At the rev-vdW-DF2//r2SCAN+rVV10 level, the reaction W(CO)6 → W(CO)5* + CO* (dissociative adsorption) on bare Co(0001) surface (0.84 nm² supercell) (remark: not checked against measurements) shows an E$_{ads}$ before reaction (negative = bound) of -2.45 eV, an energy of the product relative to the separated reactants of -2.56 eV and an energy change from the separated reactants to the product, at the best site located of -2.78 eV.

According to HSE06-D3(BJ)//r2SCAN+rVV10, the reaction O-TaCl4* + H2O → O-TaCl3(OH)* + HCl (co-reactant's ligand exchange; following O-H* + TaCl5 → O-TaCl4* + HCl; the grafted Ta is bonded to one O of the surface; one surface proton has also moved) on a-Ta$_{2}$O$_{5}$ at a surface coverage of 4.7 OH/nm² (cell area 1.27 nm²) (remark: not checked against measurements; one patch of a glass that a learned potential made; the reference surface relaxed to a lower form) has an adsorption energy E$_{ads}$ of the reactant (negative = exothermic) of -0.89 eV, an overall reaction energy ΔE (isolated reactants → isolated products) of 0.33 eV, an energy of the separated products relative to the separated reactants for the best site identified of 0.08 eV, a reaction energy ΔE from non-interacting reactants to adsorbed products, desorption not included of -0.11 eV and a gaseous product desorption energy of 0.44 eV.

According to RPBE//r2SCAN+rVV10, the reaction N-H* + AlCl3 → N-AlCl2* + HCl (first ligand exchange) on Si(100)-(2×1), with one NH2 and one H on each dimer, and every NH2 on the same side of the row (1.18 nm² cell) (remark: not checked against measurements) has an adsorption energy E$_{ads}$ of the reactant (negative = exothermic) of -1.10 eV, an overall reaction energy ΔE (isolated reactants → isolated products) of -0.19 eV, an energy of the separated products relative to the separated reactants for the best site identified of -0.25 eV, a reaction energy ΔE from non-interacting reactants to adsorbed products, desorption not included of -0.23 eV and a gaseous product desorption energy of 0.04 eV.

At the RPBE//r2SCAN+rVV10 level, the etch step (*O)SiF3 + SF4(g) → *OSF3 + SiF4(g) (SF4 breaking the last Si-O back bond; once the site has reacted with 1 HF) on α-quartz SiO$_{2}$(0001) with a geminal silanol density of 9.7 nm⁻² (cell area 1.44 nm²) (remark: not checked against measurements) shows an adsorption energy E$_{ads}$ before reaction (negative = exothermic) of 0.25 eV, an overall reaction energy (isolated reactants to isolated products) of 0.22 eV, an overall reaction energy at the best site identified (reactants and products both separated) of -0.07 eV and an adsorbed product complex energy with respect to the isolated reactants of 0.84 eV.

At the rev-vdW-DF2//r2SCAN+rVV10 level, the reaction SiH4(g) → SiH3* + H* (dissociative adsorption) at two atoms of one trimer (bare As and bare As) on clean GaAs(111)B-2×2 (1.66 nm² cell) (remark: not checked against measurements) shows an E$_{ads}$ before reaction (negative = bound) of -0.24 eV.

According to rev-vdW-DF2//r2SCAN+rVV10, the etch step (*Ge)GeBr3 + HCl(g) → *GeH + GeBr3Cl(g) (HCl breaking the last Ge-Ge back bond; once the site has reacted with 2 Br2) on Ge(100)-(2×1), with one Br on each dimer atom (1.28 nm² cell) (remark: not checked against measurements; includes the strain of a crowded layer) has an adsorption energy E$_{ads}$ before reaction (negative = exothermic) of -0.18 eV.

At the rev-vdW-DF2//r2SCAN+rVV10 level, the etch step (*N)2(*NH)SiF + HCl(g) → (*N)2SiClF···*NH2 (HCl adding across the Si-N back bond (to *NH)) on non-crystalline Si$_{3}$N$_{4}$ with surface concentrations [NH$_{2}$] = 4.3 nm⁻² and [NH] = 4.3 nm⁻² (reacting Si with initial Si–F 1.61 Å and Si–N 1.70, 1.78 and 1.82 Å, 1.16 nm² supercell) (remark: not checked against measurements; a proton is already shared or passed in the adsorbed state; one patch of a glass that a learned potential made; one site of one small amorphous model; the surface is metastable, as it has a lower form) shows an adsorption energy E$_{ads}$ before reaction (negative = exothermic) of -1.09 eV.

According to RPBE//r2SCAN+rVV10, the reaction O-H* + B(NMe2)3 → O-B(NMe2)2* + HNMe2 (first ligand exchange) on hydroxylated α-phase Al$_{2}$O$_{3}$(0001) at 15.3 bridging OH per nm² (cell area 1.37 nm²) (remark: not checked against measurements) has an adsorption energy E$_{ads}$ of the reactant (negative = exothermic) of 0.65 eV, an overall reaction energy ΔE (isolated reactants → isolated products) of 1.33 eV, an energy of the separated products relative to the separated reactants for the best site identified of 1.01 eV, a reaction energy ΔE from non-interacting reactants to adsorbed products, desorption not included of 1.62 eV and a gaseous product desorption energy of -0.29 eV.

At the r2SCAN+rVV10 level, the reaction Sn(NMe2)4 → Sn(NMe2)3* + NMe2* (dissociative adsorption) on bare anatase TiO2(101) (1.16 nm² cell) (remark: not checked against measurements) shows an adsorption energy E$_{ads}$ of the reactant (negative = exothermic) of -2.58 eV, an energy of reaction from isolated reactants to product of -2.48 eV and an energy of reaction from the separated reactants to the product, minimized over the sites tried of -2.91 eV.